Simulation summary

Task: estimate the MVS result for VPd3 (P6_3/mmc).
Answer: density of states within about 0.2 eV of the Fermi level 0.849 states/eV per atom, spin polarisation near the Fermi level 62.55 % and largest spin moment on one atom 1.425 μB

Task: estimate the optPBE-vdW result for a thin (100)-oriented layer of YCo2BGe (about 7 Å thick (on the ordered crystal's own axes), with Pt for the outermost Co).
Answer: density of states within about 0.2 eV of the Fermi level 0.519 states/eV per atom

Task: estimate the HSE06 result for the (010) surface of PdCo3SiGe3 (Cm) (3.6 Å film).
Answer: density of states within about 0.2 eV of the Fermi level 0.203 states/eV per atom

Task: estimate the PBEsol result for Ti2Ru3Al (P4/mmm).
Answer: density of states within about 0.2 eV of the Fermi level 0.406 states/eV per atom

Q: What does r2SCAN give for TiTa2W2Mo4 (C2/m)?
A: The density of states within about 0.2 eV of the Fermi level is 0.541 states/eV per atom.

Q: What does LDA give for the (001) surface of Ti2Sn (I4/mmm) (18.0 Å film)?
A: The density of states within about 0.2 eV of the Fermi level is 1.615 states/eV per atom.

Q: What does vdW-DF-C09 give for the (101) face of Ca4PtAu (P4/mmm) (4.0 Å film)?
A: The density of states within about 0.2 eV of the Fermi level is 0.708 states/eV per atom.

Task: estimate the PBEsol result for the (001) surface of LaNiGe2 (Cmcm) (6.3 Å film).
Answer: density of states within about 0.2 eV of the Fermi level 0.858 states/eV per atom

Q: What does PBEsol give for the (110) face of Ni2CuAl3 (P4/mmm) (8.2 Å film) (remark: doubtful)?
A: The density of states within about 0.2 eV of the Fermi level is 0.385 states/eV per atom.

Q: What does HISS give for the (101) face of Sr6Sb3O2 (I4/mmm) (14.6 Å film)?
A: The density of states within about 0.2 eV of the Fermi level is 0.528 states/eV per atom.

Q: What does HSE12 give for the (001) face of NbPtSi (Pnma) (11.0 Å film)?
A: The density of states within about 0.2 eV of the Fermi level is 0.459 states/eV per atom.

Q: What does HISS give for the (11-20) face of La2CoSi (R3m) (6.1 Å film)?
A: The density of states within about 0.2 eV of the Fermi level is 0.706 states/eV per atom.